Calculations on the etch step (*C)3Si(OH) + H2O(g) → (*C)2Si(OH)2 + *CH (H2O breaking the Si-C back bond) on 4H-SiC(0001) slab with one OH adsorbed on each top-layer Si atom (supercell cross-section 0.98 nm²) with r2SCAN+rVV10 (remark: not checked against measurements; on the hexagonally stacked one of this polytype's two terraces) yield a binding energy of the reactant to the surface (negative if bound) of -0.49 eV, a reaction energy from separated reactants to product of 1.80 eV and a reaction energy E_rxn of product formation at the best site located, referenced to infinitely separated reactants of 1.67 eV.
With r2SCAN+rVV10, we obtain for the reaction SiMe2(NMe2)2 → SiMe2(NMe2)* + NMe2* (dissociative adsorption) on bare monoclinic HfO2(-111) (1.31 nm² cell) (remark: not checked against measurements) a binding energy before reaction (negative if bound) of -1.97 eV, a reaction energy relative to the separated reactants of -2.01 eV and an E_rxn at the most stable site found (product vs. separated reactants) of -2.56 eV.
Calculations on the ligand transfer F* + AlCl(CH3)2 → CH3* + AlFCl(CH3), which hands CH3 to a top Al atom (originally bonded to 5 F) on α-AlF3(01-12) at its fivefold site (1.92 nm² cell) with r2SCAN+rVV10 (remark: not checked against measurements) yield an initial-state adsorption energy E_ads (negative values indicate binding) of -2.20 eV, a reaction energy from the separated reactants to the separated products of 0.89 eV, an E(adsorbed products) − E(separated reactants) of -2.02 eV and an E_des(product) of 2.91 eV.
With HSE06-D3(BJ)//r2SCAN+rVV10 with a ωB97M-V cluster correction, we obtain for the reaction Si-H* + WF6 → Si-WF5* + HF (ligand exchange on a hydrogen-ended surface) on H-terminated Si0.5Ge0.5(100)-(2×1) with one H per dimer atom (periodic surface cell, 1.22 nm²) (remark: not checked against measurements; one random arrangement of the alloy) a binding energy before reaction (negative if bound) of -0.39 eV, a reaction energy from separated reactants to separated products of 0.78 eV, a reaction energy excluding product desorption (separated reactants to adsorbed products) of 0.64 eV and an energy required to desorb the gaseous product of 0.14 eV.